Within rVV10, MoTiS₂Te₂ (P3m1) is found to have a V/N of 23 Å3/atom.
Hf₂ZrScNb₄ intermetallic (Cmm2) ((2,2) superlattice) was studied in DFT-PBEsol, where its formation energy from the elements equals 0.1 eV/atom.
Within DFT-PBEsol, FeIr₄ZnGa₂ intermetallic (P4/mmm) is found to have a C11 of 400.1 GPa, a C12 of 154.9 GPa, a C13 of 201.8 GPa, a C33 of 354.4 GPa, a C44 of 125.6 GPa and a νH of 0.323.
Within DFT-r2SCAN, HfFeZn₂Ag₂ intermetallic (Imm2) ((1,1) superlattice) is found to have a V/N of 16 Å3/atom.
Ti₆CN₂ (P-31m) was studied in MACE-MPA-0 (machine-learned potential), where its C44 equals 30.74 GPa, its maximum zone-centre vibrational frequency of the computational cell equals 595.0 cm^-1, its νH equals 0.326, its vL (polycrystal) equals 7.303 km s⁻¹, its polycrystalline shear wave velocity equals 3.713 km s⁻¹ and its elastic Debye temperature θD equals 531.5 K.
Within DFT-PBEsol, C15 Co₂Nb is found to have a formation energy from the elements of -0.2 eV/atom. When Co2Nb (Fd-3m) is measured, the formation enthalpy is -13.7 kcal/mol (298 K).
lanthanum praseodymium copper oxide (LaPrCu₂O₆) (R32) ((1,1) superlattice) was studied in PBEsol+DMFT (remark: 4f levels left out), where its calculated electronic band gap equals 0.0 eV.
LaCl2I (P21/m) was studied in revTPSS (remark: doubtful: it includes the strain energy of another functional's geometry), where its formation energy from the elements equals -2.2 eV/atom.
Within DFT-r2SCAN, Ga₄In₂AuCuLa₂ (Pmm2) ((2,2) superlattice) is found to have a V/N of 21 Å3/atom.
Mo₂V₄TiHfN₄ (Pmm2) ((1,1) superlattice) was studied in SG4, where its N(E) within ~0.4 eV of EF equals 0.652 states/eV per atom.
Within MS2, Ga₂Ti₄GeC (P-3m1) ((1,1) superlattice) is found to have a N(E) within ~0.4 eV of EF of 0.621 states/eV per atom.
Within r2SCAN+D3(BJ)-ATM, RbCsH₂Te₂ (Pm) ((1,1) superlattice) is found to have a formation energy from the elements of -0.7 eV/atom.